Calculations on Pt₄PdS₈ [#166] with r²SCAN yield a reflectance (450 nm) of 42 %, a reflectance (550 nm) of 41 %, a reflectance (633 nm) of 38 % and a reflectance (650 nm) of 38 %.

With r²SCAN, we obtain for Ni₆CaP₄ [#187] a reflectance (450 nm) of 42 %, a reflectance (550 nm) of 42 %, a reflectance (633 nm) of 48 % and a reflectance (650 nm) of 48 %.

Calculations on Co₂ZrSc₃ [#26] with r²SCAN yield a reflectance (450 nm) of 53 %, a reflectance (550 nm) of 51 %, a reflectance (633 nm) of 52 % and a reflectance (650 nm) of 52 %.

Calculations on Zr2Ni2SnSb [I-42d] with r²SCAN yield a reflectance (450 nm) of 47 %, a reflectance (550 nm) of 46 %, a reflectance (633 nm) of 45 % and a reflectance (650 nm) of 45 %.